Simulation summary

vdW-DF-C09 predicts that ordered InSe0.5S0.5 [P3m1, no. 156] has a conduction-band effective mass of 0.09 m0.
PBE+D3(BJ) predicts that a two-dimensional crystal of Hf2Zr2S5Se3 [Cm, no. 8] (thickness of 2 layers) (remark: doubtful) has a conduction-band effective mass of 0.37 m0.